ωB97M-V//PBE0-D3(BJ) gives the gas-phase reaction BMe2(NEt2) → BMe2(NHEt) + C2H4 (remark: not checked against measurements) an activation enthalpy at 298 K (one step) of 341.8 kJ/mol, a Gibbs energy of activation at 298 K and 1 bar (one step) of 342 kJ/mol, a Gibbs energy of activation at 500 K and 1 bar (one step) of 341 kJ/mol and a Gibbs energy of activation at 700 K and 1 bar (one step) of 339 kJ/mol.
RPBE//PBE0-D3(BJ) predicts that the gas-phase reaction Al(CH3CH(CH2)CH3)2(N(CH3)2) → Al(CH3CH(CH2)CH2)(CH3CH(CH2)CH3) + HN(CH3)2 (remark: the same calculation in ωB97M-V missed its lab check on main-group barriers) has an activation enthalpy at 298 K (one step) of 154.4 kJ/mol.
PBE0-D3(BJ)//ωB97M-V predicts that the gas-phase reaction Zr(MeCp)(OiPr)3 → Zr(MeCp)H(OiPr)2 + Me2CO (remark: not checked against measurements; the saddle lies below the separated products) has an activation enthalpy at 298 K (one step) of 189.9 kJ/mol.
PW6B95-D3(BJ)//ωB97X-D3(BJ) gives the gas-phase reaction HfCpCl3 + SiH(NH2)3 → HfHCl3 + Si(NH2)3(cyclo[CHCHCHCHCH]) (second reactant: a molecular model of a hydride on nitride; surface modeled: silicon nitride) (remark: not checked against measurements; the saddle lies below the separated products; another of the model's groups binds in the highest saddle, which may lie too low) an activation enthalpy at 298 K (from separated reactants, singlet path) of 121.1 kJ/mol.
PBE0-D3(BJ)//ωB97X-D3(BJ) predicts that the gas-phase ligand exchange MoF6 + Al(C2H5)3 → Mo(C2H5)F5 + Al(C2H5)2F (remark: not checked against measurements) has an activation enthalpy at 298 K (from separated reactants, singlet path) of -7.5 kJ/mol.
PW6B95-D3(BJ)//ωB97X-D3(BJ) predicts that the gas-phase reaction between OsO4 and H2O yielding the addition product OsO3(OH)2 (remark: not checked against measurements) has an activation enthalpy at 298 K (from separated reactants, singlet path) of 112.2 kJ/mol.
r2SCAN-D4//PBE0-D3(BJ) gives the gas-phase reaction P(NMe2)3 + H2O → P(NMe2)2(OH) + HNMe2 (remark: not checked against measurements; the barrier from the reactants' complex may be much higher) an activation enthalpy at 298 K (one step, from separated reactants) of 107.7 kJ/mol.
CCSD(T)//PBE0-D3(BJ) gives the gas-phase reaction Al(CH3CH(CH3)O)(N(CH3)2)2 → AlH(CH3CH(CH3)O)(N(CH3)2) + CH3NCH2 (remark: the same calculation in ωB97M-V missed its lab check on main-group barriers) an activation enthalpy at 298 K (one step) of 181.0 kJ/mol.
ωB97M-V//ωB97X-D3(BJ) gives the gas-phase oxidative addition Ir(MeCp) + NH3 → IrH(MeCp)(NH2) (remark: this method missed its lab check on activation energies; strong spin-orbit coupling is left out) an activation enthalpy at 298 K (from separated reactants, singlet path) of -69.9 kJ/mol.
r2SCAN-D4//PBE0-D3(BJ) gives the gas-phase reaction SnCl2 + HF → SnFCl + HCl (remark: not checked against measurements; the saddle lies below the separated products; the reactants first form a complex; the barrier from the reactants' complex may be much higher) an activation enthalpy at 298 K (one step, from separated reactants) of -20.1 kJ/mol.
ωB97M-V//PBE0-D3(BJ) in PySCF gives the gas-phase reaction PH2(OEt) → PH + EtOH (remark: not checked against measurements; the products need a change of spin) an activation enthalpy at 298 K (one step) of 267.4 kJ/mol.
ωB97M(2)//PBE0-D3(BJ) predicts that the gas-phase reaction AsH2(OEt) → AsH3 + MeCHO (remark: not checked against measurements) has an activation enthalpy at 298 K (one step) of 289.3 kJ/mol.